Simulation summary

When the reaction Zn-O + HF → Zn-F + H-O of one molecule with one Zn-O bond in amorphous Zn2SiO4 (at one 1.95 Å bond picked as typical, with the attacked Zn bonded to 4 O, and the leaving O to 1 Si and 2 Zn at angles of 109° and 135° to the bond) is calculated with r2SCAN+rVV10 (remark: barely checked against measurements; a learned potential made the glass; other bonds change too; probably about 0.2 eV too low, to judge by coupled cluster on molecules; the search is unsure in glasses with a metal; includes the molecule's move from another atom, where it may react more easily; the attacked bond doesn't fully break; a higher saddle may lie on the way), the activation energy E_a from the lowest-energy pre-reaction state at the bond is 0.97 eV.
When an O atom (bonded to 3 In and 1 Zn; 3.96 Å from the defect) at interstitial H (charge +1; as a hydroxyl; nearest metals Ga at 2.3 Å, Zn at 2.5 Å, Ga at 2.7 Å, In at 2.7 Å and Ga at 3.0 Å) in amorphous In-Ga-Zn oxide (In:Ga:Zn = 3:2:1) is calculated with r2SCAN meta-GGA (remark: not checked against measurements; a learned potential made the glass; without the cell's charged background, about 0.2 eV higher per unit of positive charge; with the core hole its sign may differ), the O 1s binding energy shift in the initial-state approximation, relative to the O mean in the pristine film is -0.08 eV and the initial-state O 1s core-level binding energy shift relative to the same atom in the defect-free structure is 0.11 eV.